DFT results

Within rev-vdW-DF2, an ordered monolayer of the phosphonic acid C10H6F17O3P (R-PO(OH)2 → RPO3H* + H*, R = 1H,1H,2H,2H-perfluorodecyl, H* on a surface anion) on bare tetragonal SrTiO3(001), SrO-ended (packing density 3.3 molecules/nm², 1 per supercell) (remark: this kind of calculation missed its lab check; such changes were mostly too negative; protons moved, so the layer isn't quite the equation's product; includes a rearrangement of the surface) is found to have a work function shift ΔΦ on coating (vacuum-level step, excluding band bending) of 3.02 eV.